First-principles data

According to SevenNet-0+D3(BJ) (machine-learned potential), Hf4Se7Te (Pm, #6) has a bulk elastic modulus of 38 GPa.